Simulation summary

compound & symmetry & functional & ΔE$_{f}$ [eV per atom] \\
\hline
Ag1 Cu1 F12 Ge1 K4 & I4$_{1}$md, #109 & r2SCAN+U & -2.58 \\
BaC (barium carbide) & Amm2, #38 & r2SCAN+rVV10 & -0.04 \\
intermetallic WBi$_{3}$ & Pmma, #51 & r2SCAN+rVV10 & 0.08 \\
ScIn3S6 & P3m1 & r2SCAN+rVV10 & -1.12 \\
NbMnSi & Pnma & r²SCAN & -0.61 \\
LaMg$_{3}$N$_{3}$ (lanthanum magnesium nitride) & P6$_{3}$/mmc, #194 & r2SCAN+rVV10 & -1.07 \\
intermetallic Fe$_{2}$PdAg & P4/mmm, #123 & r²SCAN & -0.08 \\
Ba$_{2}$OsC$_{2}$ (barium osmium carbide) & I4/mmm, #139 & r²SCAN & 0.56 \\